Computed values

Si3≡C• dangling bond near the SiO2/4H-SiC polar-face interfaces, model 3, 0.8 Å into the 4H-SiC from interface 2, the C face, (000-1), of 4H-SiC against SiO2, total charge 0, reaction: C• + H2 → C-H + H by HSE06 + transition-state theory with a kT/h prefactor (remark: one path at one site in one model; this method missed its lab check) => lg(kf/s⁻¹), ZPE-corrected, at 125 °C 6.8, lg(kf/s⁻¹), ZPE-corrected, at 400 °C 9.5, log10 kr (s⁻¹, ZPE-corrected, T = 125 °C) 6.8, log10 kr (s⁻¹, ZPE-corrected, T = 400 °C) 9.5
Si4O5N2/Si(001), Si dangling bond (backed by three Si, a model of the Pb1 centre) near the interface, 1.0 Å into the Si from interface 2, total charge -1, reaction: Si-H → bare Si + H in a nearby bond by HSE06 + transition-state theory with a kT/h prefactor (remark: one path at one site in one model; a carrier stays in the bands, so the reacting atoms have another charge; this method missed its lab check) => lg(kf/s⁻¹), ZPE-corrected, at 125 °C -17.7, lg(kf/s⁻¹), ZPE-corrected, at 400 °C -5.0
a Si dangling bond (backed by three O) near the interface of nitrided SiO2 on Si0.75Ge0.25(110) strained to Si, 6.1 Å into the amorphous SiO2 from interface 1, total charge 0, reaction: Si• + H2 → Si-H + H by LC-ωPBE + transition-state theory with a kT/h prefactor (remark: one path at one site in one model; the same calculation in HSE06 missed its lab check) => lg(kf/s⁻¹), ZPE-corrected, at 125 °C 7.8, lg(kf/s⁻¹), ZPE-corrected, at 400 °C 10.1, log10 kr (s⁻¹, ZPE-corrected, T = 125 °C) 10.6, log10 kr (s⁻¹, ZPE-corrected, T = 400 °C) 11.8
O vacancy near the interface of SiO2-on-Si(001) (structure model 2), 0.3 Å into the amorphous SiO2 from interface 1, total charge 0, reaction: Si-Si + H2O → Si-OH + H-Si by HSE06 + transition-state theory with a kT/h prefactor (remark: one path at one site in one model; the bonds that change differ from those named; not checked against measurements) => lg(kf/s⁻¹), ZPE-corrected, at 125 °C 10.4, lg(kf/s⁻¹), ZPE-corrected, at 400 °C 11.7, log10 kr (s⁻¹, ZPE-corrected, T = 125 °C) -12.0, log10 kr (s⁻¹, ZPE-corrected, T = 400 °C) -1.6
dangling bond of Si3≡Si• type near the Si(001)/HfSiO4 interface, 0.5 Å into the Si from interface 2, the lower (001) face of Si against HfSiO4, total charge +1, reaction: Si-H + H on an anion → bare Si + H2 by HISS + transition-state theory with a kT/h prefactor (remark: one path at one site in one model; the H2 is bound to the site; the reactants have a lower arrangement; the same calculation in HSE06 missed its lab check) => lg(kf/s⁻¹), ZPE-corrected, at 125 °C -1.9, lg(kf/s⁻¹), ZPE-corrected, at 400 °C 4.4
Si-centred dangling bond with mixed Si₂Ge back-bonding in HfO2/SiO2/Si0.75Ge0.25(001) strained to Si, 0.4 Å into the Si0.75Ge0.25 from interface 1, the upper (001) face of Si0.75Ge0.25 against SiO2, total charge 0, reaction: Si-H → bare Si + H on a nearby anion by RPBE + transition-state theory with a kT/h prefactor (remark: one path at one site in one model; the same calculation in HSE06 missed its lab check) => lg(kf/s⁻¹), ZPE-corrected, at 125 °C -17.4, lg(kf/s⁻¹), ZPE-corrected, at 400 °C -4.8, log10 kr (s⁻¹, ZPE-corrected, T = 125 °C) 9.8, log10 kr (s⁻¹, ZPE-corrected, T = 400 °C) 11.3
oxygen vacancy near the a-Al2O3/a-InGaZnO4 interface, 1.4 Å into the amorphous Al2O3 from interface 2, total charge +2, reaction: H in the O vacancy + H on a nearby anion → the vacancy + H2 by HISS + transition-state theory with a kT/h prefactor (remark: one path at one site in one model; the start differs between HSE06 and r2SCAN; not checked against measurements) => lg(kf/s⁻¹), ZPE-corrected, at 125 °C -4.6, lg(kf/s⁻¹), ZPE-corrected, at 400 °C 2.8
regular Si-O bond near the interface of monoclinic HfO2(001) on amorphous SiO2, 0.6 Å into the amorphous SiO2 from interface 1, total charge 0, reaction: Si-O + H2O → Si-OH + H-O by r2SCAN + transition-state theory with a kT/h prefactor (remark: one path at one site in one model; the bonds that change differ from those named; not checked against measurements) => lg(kf/s⁻¹), ZPE-corrected, at 125 °C -3.6, lg(kf/s⁻¹), ZPE-corrected, at 400 °C 3.4, log10 kr (s⁻¹, ZPE-corrected, T = 125 °C) -3.5, log10 kr (s⁻¹, ZPE-corrected, T = 400 °C) 3.4
a regular Zn-O bond near the interface of amorphous HfO2 on amorphous InGaZn4O7, 1.9 Å into the amorphous InGaZn4O7 from interface 2, total charge 0, reaction: Zn-O + H2 → Zn-H + H-O by HISS + transition-state theory with a kT/h prefactor (remark: one path at one site in one model; may include a change elsewhere in the stack; not checked against measurements) => lg(kf/s⁻¹), ZPE-corrected, at 125 °C 3.9, lg(kf/s⁻¹), ZPE-corrected, at 400 °C 7.8
oxygen vacancy near the a-Al2O3/a-In3GaZn2O8 interface, 2.1 Å into the amorphous Al2O3 from interface 2, total charge +1, reaction: H in the O vacancy → the vacancy + H on a nearby anion by HSE06 + transition-state theory with a kT/h prefactor (remark: one path at one site in one model; not checked against measurements) => lg(kf/s⁻¹), ZPE-corrected, at 125 °C -23.9, lg(kf/s⁻¹), ZPE-corrected, at 400 °C -8.6
N vacancy near the interface of Si3N4 deposited on the polar faces of GaN, 5.1 Å into the amorphous Si3N4 from interface 1, the Ga face, (0001), of GaN against Si3N4, total charge +1, reaction: among the atoms of the N vacancy + H2, a step that breaks Si-N, Si-N and H-H and forms H-Si, N-Si, Si-H, Si-H and Si-N by HSE06 + transition-state theory with a kT/h prefactor (remark: one path at one site in one model; a more direct path may be much lower; not checked against measurements) => lg(kf/s⁻¹), ZPE-corrected, at 125 °C 6.7, lg(kf/s⁻¹), ZPE-corrected, at 400 °C 9.5
Ga dangling bond (back-bonds to two As and one O) near Al2O3 on In0.5Ga0.5As(001) with a cation-terminated surface, 0.5 Å into the In0.5Ga0.5As from interface 2, the lower cation-terminated (001) face of In0.5Ga0.5As against Al2O3, total charge 0, reaction: Ga-H + H2O → Ga-OH + H2 by r2SCAN+rVV10 + transition-state theory with a kT/h prefactor (remark: one path at one site in one model; an end point may not be fully relaxed; more than one step, with one saddle converged; not checked against measurements) => lg(kf/s⁻¹), ZPE-corrected, at 125 °C 3.5, lg(kf/s⁻¹), ZPE-corrected, at 400 °C 7.6